Calculated properties

compound	symmetry	case	method	remark	result
tetragonal YSc₂In₂N₅	I4/mmm	-	r²SCAN	-	lattice constant a 3.300 Å; lattice constant c 23.28 Å; density 6.269 g/cm³; mean distance to the nearest neighbour 2.258 Å; shortest distance between two atoms 2.194 Å
monoclinic VNi₂Te₃	P2₁/m	neutral tellurium antisite on the nickel site (Te_Ni) (8-fold site), 24-atom supercell, elemental reference states	rVV10	-	formation energy 2.29 eV
Ag₃O₄	-	(010) film, ca. 9 Å thick	AM05	-	density of states within about 0.2 eV of the Fermi level 0.579 states/eV per atom
tetragonal LaBi₃(100)	I4/mmm	7.1 Å thick layer	PBEsol	doubtful	density of states within about 0.2 eV of the Fermi level 0.633 states/eV per atom
tetragonal AuAg₂	I4/mmm	substitutional platinum on the silver site (Pt_Ag), 1 of 18 replaced	r²SCAN	doubtful	substitution energy -0.13 eV
CuPtBiS3	P212121	(001) surface, 6.2 Å film	r²SCAN	-	theoretical smallest direct gap 0.999 eV
tetragonal ordered W₀.₇₅Mo₀.₂₅Si₂	P4/mmm	neutral molybdenum antisite on the tungsten site (Mo_W) (site 2 of 2), simulation box of 48 atoms	r²SCAN	-	mean outward shift of the defect site's first shell of neighbours -0.002 Å; largest shift of a host atom 0.002 Å
RhPd	-	(0001) film, ~9 Å thick ({0001} of the parent hexagonal lattice), outermost Pd replaced by Ni	HSE06	-	net magnetic moment 1.13 μB per atom